amorphous InGaZnO4, hydroxyl's H at interstitial H (charge +1); DFT-r2SCAN (remark: such values missed their lab check, which had only other elements; a learned potential made the glass; some sites aren't minima in HSE06; some sites include a lasting rearrangement of the glass); size of the quadrupole coupling C_Q of ²H (mean over the 4 sites where its O is bonded to 2 In) 0.252 MHz; size of the quadrupole coupling C_Q of ²H (mean over the 7 sites where its O is bonded to 2 In and 1 Ga) 0.261 MHz; size of the quadrupole coupling C_Q of ²H (mean over the 9 sites where its O is bonded to 1 In and 1 Ga) 0.194 MHz